Computed values

Formula & Symmetry & Case & experiment & Method & Remark & Result \\
\hline
KLaSiS$_4$ & No. 11 & under uniaxial strain of -1.5% in the [100] direction, other dimensions fixed & - & HSE06@PBE & - & theoretical lowest direct band-gap energy E$_{dir}$ 3.850 eV \\
BaCu$_2$As$_2$ & No. 139 & - & - & PET-OMAD-S (machine-learned potential) & - & volume per atom 19.9 Å3/atom \\
SnGeO$_2$ & No. 129 & - & - & rev-vdW-DF2 & - & volume per atom 16.1 Å3/atom \\
SnPt2S6 & P-3m1 & - & - & rev-vdW-DF2 & - & E$_f$ -0.52 eV per atom \\
Sr2TiSnO6 & P4/mmm & +2.25% shear strain between [001] and [100] & - & DFT (PBEsol) & - & theoretical bandgap energy 2.91 eV \\
HfVSe4 & Pc & - & - & LAK & doubtful: it includes the strain energy of another functional's geometry & E$_f$ -0.87 eV per atom \\
wurtzite aluminium arsenide & No. 186 & - & AlAs (zincblende, F-43m): bulk modulus 77 GPa & MACE-MPA-0 (machine-learned potential) & - & incompressibility 86 GPa \\
Sc$_6$InN$_7$ & No. 166 & +3% (0001) biaxial strain & - & DFT (PBEsol) & - & average in-plane stress (tensile positive) 12.87 GPa \\
CoIrRu$_2$CuAl$_5$ & No. 6 & - & - & DFT (PBEsol) & - & theoretical bandgap energy 0.00 eV \\
MnFeCo$_6$ & No. 123 & - & - & PET-OMat-S (machine-learned potential) & without LO-TO splitting & highest phonon wavenumber at q = 0 (without LO–TO splitting) 276 cm^-1 \\
cubic BZO & - & P = 4 GPa & - & DFT (PBE) & - & frequency of the lowest Γ-point optical mode (negative values denote imaginary frequencies) 120.8 cm^-1 \\
rutile HfO2 & P42/mnm & - & - & DFT (PBE) & - & electron band mass 0.75 m0 \\
WGeSiS$_6$ & No. 3 & - & - & DFT (PBE) & - & mean W-site bond distance (CN = 4) 2.212 Å \\
zinc-blende tantalum monocarbide & - & - & - & r2SCAN+SOC & - & theoretical bandgap energy 0.00 eV \\
Fe$_2$SeTe & No. 59 & uniaxially strained by -2.4% along [001] & - & r2SCAN meta-GGA & - & magnetic moment 1.13 μ_B/atom \\
V$_2$Pd$_2$Ag & No. 63 & - & - & DFT (PBE) & - & volume per atom 15.2 Å3/atom \\